Calculations on a Zn atom (bonded to 4 O; 3.03 Å from the defect) at an O vacancy holding two H (charge +2; as one H on metal and a hydroxyl; the missing O was bonded to 3 Ga; nearest metals Ga at 1.9 Å, Ga at 2.0 Å, Ga at 2.1 Å, Zn at 3.0 Å and Ga at 3.1 Å) in amorphous Ga-Zn oxide (Ga:Zn = 5:1) with LAK on r2SCAN geometries (remark: such values missed their lab check; a learned potential made the glass) yield a ⁶⁷Zn quadrupole coupling constant (C_Q) of -11.6 MHz.
Calculations on a Zn atom (bonded to 5 O; 2.89 Å from the defect) at interstitial H (charge -1; as H on metal; nearest metals Zn at 1.6 Å, Zn at 1.7 Å, Zn at 2.7 Å, Zn at 2.9 Å and Zn at 3.0 Å) in non-crystalline Ga-Zn oxide of metal composition Ga:Zn = 1:5 with HSE06 on r2SCAN geometries (remark: such values missed their lab check; a learned potential made the glass; usually not the lowest form at this charge; includes a lasting rearrangement of the glass; the sign means little, as η is near 1) yield a ⁶⁷Zn quadrupole coupling constant (C_Q) of -7.4 MHz.
Calculations on a Zn atom (bonded to 4 O; 3.32 Å from the defect) at interstitial H (charge +1; as a hydroxyl; nearest metals Zn at 2.4 Å, Ga at 2.5 Å, Ga at 2.8 Å, Ga at 2.8 Å and Ga at 2.9 Å) in non-crystalline Ga-Zn oxide of metal composition Ga:Zn = 2:1 with r2SCAN (remark: such values missed their lab check; a learned potential made the glass; includes a lasting rearrangement of the glass) yield a ⁶⁷Zn quadrupole coupling constant (C_Q) of -17.7 MHz and a η (EFG) of 0.74.
Calculations on a Zn atom (bonded to 4 O; 2.49 Å from the defect) at interstitial H (charge -1; as a hydroxyl; nearest metals Zn at 2.5 Å, Zn at 2.5 Å, Zn at 2.5 Å, Zn at 2.6 Å and Zn at 3.1 Å) in non-crystalline In-Zn oxide of metal composition In:Zn = 1:5 with HSE06 on r2SCAN geometries (remark: such values missed their lab check; a learned potential made the glass; it may ionize in a larger cell; metals trap two of the electrons, and in HSE06 such forms are almost never as stable as charge +1) yield a ⁶⁷Zn quadrupole coupling constant (C_Q) of -26.7 MHz.
Calculations on a Zn atom (bonded to 4 O; 3.72 Å from the defect) at interstitial H (charge -1; as a hydroxyl; nearest metals Zn at 2.1 Å, Zn at 2.3 Å, Zn at 2.4 Å, In at 2.5 Å and In at 2.7 Å) in amorphous phase of In-Ga-Zn-O with 2:1:3 cation stoichiometry with r2SCAN (remark: such values missed their lab check; a learned potential made the glass; the structure isn't a minimum in HSE06; metals trap two of the electrons, and in HSE06 such forms are almost never as stable as charge +1; includes a lasting rearrangement of the glass) yield a ⁶⁷Zn quadrupole coupling constant (C_Q) of 15.8 MHz and a η (EFG) of 0.79.
With HSE06 on r2SCAN geometries, we obtain for a Zn atom (bonded to 5 O; 3.96 Å from the defect) at an O vacancy (charge 0; the missing O was bonded to 4 Zn; nearest metals Zn at 1.6 Å, Zn at 1.6 Å, Zn at 1.7 Å, Zn at 2.1 Å and Ga at 3.5 Å) in amorphous phase of In-Ga-Zn-O with 5:1:6 cation stoichiometry (remark: such values missed their lab check; a learned potential made the glass) a ⁶⁷Zn quadrupole coupling constant (C_Q) of 19.2 MHz.
Calculations on a Zn atom (bonded to 5 O; 2.85 Å from the defect) at interstitial H (charge +1; as a hydroxyl; nearest metals Ga at 2.2 Å, Zn at 2.3 Å, Zn at 2.3 Å, Zn at 2.7 Å and Zn at 2.8 Å) in amorphous phase of In-Ga-Zn-O with 1:3:6 cation stoichiometry with HSE06 on r2SCAN geometries (remark: such values missed their lab check; a learned potential made the glass; includes a lasting rearrangement of the glass) yield a ⁶⁷Zn quadrupole coupling constant (C_Q) of 20.4 MHz.
With HSE06 on r2SCAN geometries, we obtain for a Zn atom (bonded to 4 O; 3.20 Å from the defect) at an O vacancy holding one H (charge -1; as H on metal; the missing O was bonded to 4 Zn; nearest metals Zn at 1.7 Å, Zn at 1.8 Å, Zn at 2.3 Å, Zn at 3.2 Å and Zn at 3.4 Å) in amorphous In-Zn oxide (In:Zn = 1:2) (remark: such values missed their lab check; a learned potential made the glass; it may ionize in a larger cell; metals trap two of the electrons, and in HSE06 such forms are almost never as stable as charge +1; includes a lasting rearrangement of the glass) a ⁶⁷Zn quadrupole coupling constant (C_Q) of -16.6 MHz.
Calculations on a Zn atom (bonded to 4 O at 1.89 to 2.00 Å) in non-crystalline In-Zn oxide of metal composition In:Zn = 1:3 (quenched structure 5, no defects) with LAK on r2SCAN geometries (remark: such values missed their lab check; a learned potential made the glass) yield a ⁶⁷Zn quadrupole coupling constant (C_Q) of -22.1 MHz.
Calculations on a Zn atom (bonded to 4 O at 1.91 to 2.01 Å) in non-crystalline Ga-Zn oxide of metal composition Ga:Zn = 1:1 (quenched structure 6, no defects) with r2SCAN with semicore states (remark: such values missed their lab check; a learned potential made the glass) yield a ⁶⁷Zn quadrupole coupling constant (C_Q) of 19.3 MHz.
Calculations on a Zn atom (with a share of the trapped electrons; neighbours O at 1.86 and 2.18 Å; nearest metal Ga at 2.42 Å; 2.61 Å from the defect) at interstitial H (charge -1; as a hydroxyl; nearest metals Ga at 2.5 Å, Zn at 2.6 Å, Zn at 2.7 Å, Zn at 2.8 Å and Ga at 2.8 Å) in non-crystalline Ga-Zn oxide of metal composition Ga:Zn = 1:2 with r2SCAN (remark: such values missed their lab check; a learned potential made the glass; metals trap two of the electrons, and in HSE06 such forms are almost never as stable as charge +1) yield a ⁶⁷Zn quadrupole coupling constant (C_Q) of -46.6 MHz and a η (EFG) of 0.78.
With LAK on r2SCAN geometries, we obtain for a Zn atom (bonded to 4 O; 3.21 Å from the defect) at an O vacancy holding one H (charge -1; as H on metal; the missing O was bonded to 1 In, 1 Ga and 1 Zn; nearest metals In at 1.7 Å, Ga at 1.8 Å, Ga at 2.7 Å, Ga at 3.1 Å and In at 3.7 Å) in amorphous phase of In-Ga-Zn-O with 3:2:1 cation stoichiometry (remark: such values missed their lab check; a learned potential made the glass; metals trap two of the electrons, and in HSE06 such forms are almost never as stable as charge +1; includes a lasting rearrangement of the glass) a ⁶⁷Zn quadrupole coupling constant (C_Q) of 17.4 MHz.